{"formula": "amorphous InGaZnO4", "case": "In atom (bonded to 5 O at 2.05 to 2.24 Å), defect-free, quenched sample 1", "xc": "LAK on r2SCAN geometries", "remark": "such values missed their lab check, which had only other elements; a learned potential made the glass", "¹¹⁵In nuclear quadrupole coupling constant (C_Q) [MHz]": 248}
{"formula": "amorphous In₂O₃ (a-In₂O₃)", "case": "In atom (bonded to 5 O; 3.20 Å from the defect) at interstitial H (charge -1; as a hydroxyl; nearest metals In at 2.9 Å, In at 2.9 Å, In at 2.9 Å, In at 3.0 Å and In at 3.0 Å)", "xc": "HSE06 on r2SCAN geometries", "remark": "such values missed their lab check, which had only other elements; a learned potential made the glass; it may ionize in a larger cell; metals trap two of the electrons, and in HSE06 such forms are almost never as stable as charge +1; includes a lasting rearrangement of the glass", "¹¹⁵In nuclear quadrupole coupling constant (C_Q) [MHz]": -146}
{"formula": "non-crystalline In–Ga–Zn oxide with [In]:[Ga]:[Zn] = 2:1:1", "case": "In atom (bonded to 6 O at 2.14 to 2.28 Å), defect-free, quenched sample 5", "xc": "DFT (r2SCAN)", "remark": "such values missed their lab check, which had only other elements; a learned potential made the glass", "¹¹⁵In nuclear quadrupole coupling constant (C_Q) [MHz]": 142, "quadrupolar asymmetry": 0.75}
{"formula": "non-crystalline In–Ga–Zn oxide with [In]:[Ga]:[Zn] = 5:1:3", "case": "In atom (bonded to 6 O at 2.15 to 2.23 Å), defect-free, quenched sample 1", "xc": "HSE06 on r2SCAN geometries", "remark": "such values missed their lab check, which had only other elements; a learned potential made the glass", "¹¹⁵In nuclear quadrupole coupling constant (C_Q) [MHz]": -85}